Simulation summary

crystal	symmetry	case	theory	strain averaged over the two transverse directions [%]
rhombohedral zirconium molybdenum carbide (Zr4MoC5)	R-3m	+0.8% uniaxial strain along [0001]	r2SCAN	-0.188